According to DFT (r2SCAN), V<sub>3</sub>Ta<sub>5</sub> [#123] ((001) biaxial strain, ε<sub>∥</sub> = +2%, ε<sub>⊥</sub> = 0) has a computed energy gap of 0.00 eV.
At the DFT (LDA) level, Sc<sub>2</sub>Si<sub>4</sub>O<sub>11</sub> [#2] shows a computed energy gap of 3.97 eV.
At the WC level, Sc<sub>5</sub>HfN<sub>5</sub> [#12] (at a pressure of 9 GPa) shows a computed energy gap of 0.00 eV.
According to hybrid DFT (HSE06), Cs<sub>3</sub>VO<sub>2</sub>S<sub>2</sub> [#44] has a computed energy gap of 3.38 eV.
At the r2SCAN+SOC level, Ca2MnS3 [P-3m1] (on the lattice of Ca2MgS3) shows a computed energy gap of 1.38 eV.
According to hybrid DFT (HSE06), Mg<sub>2</sub>MnSe<sub>3</sub> [#44] (spin-parallel state) has a computed energy gap of 2.76 eV.
At the LC-ωPBE level, cyclodecasulfur (elemental sulfur) shows a computed energy gap of 8.21 eV. Experiment gives S (Fddd) a band gap of 2.6 eV (300 K).
According to PBEsol+SOC, Ta6ON5 [I4/mmm] has a computed energy gap of 0.00 eV.
At the rVV10 level, SnWS<sub>2</sub>Se<sub>2</sub> [#6] (at a pressure of 4 GPa) shows a computed energy gap of 0.00 eV.
At the DFT (LDA) level, K<sub>2</sub>CaH<sub>4</sub> [#139] shows a computed energy gap of 3.05 eV.
At the DFT (LDA) level, Ca3TaTi2O9 [P-3m1] shows a computed energy gap of 0.00 eV.
According to evGW0@r2SCAN, SiH<sub>2</sub>F<sub>2</sub> [#15] has a computed energy gap of 11.24 eV.
At the hybrid DFT (HSE06) level, Cs<sub>2</sub>Na<sub>2</sub>HfSe<sub>4</sub> [#21] shows a computed energy gap of 3.42 eV.
At the HSE06+D3 level, n-decane (C<sub>10</sub>H<sub>22</sub>) shows a computed energy gap of 8.10 eV.
According to MN15, ordered Ge<sub>0.25</sub>Si<sub>0.75</sub> [#115] has a computed energy gap of 2.20 eV.
According to DFT (LDA), YIn<sub>4</sub> [#11] has a computed energy gap of 0.00 eV.